Fe5Co2Ni [R3m] by PBEsol+DMFT → largest lasting moment of a d shell in the paramagnet 2.177 μB, largest instantaneous moment of a d shell 2.552 μB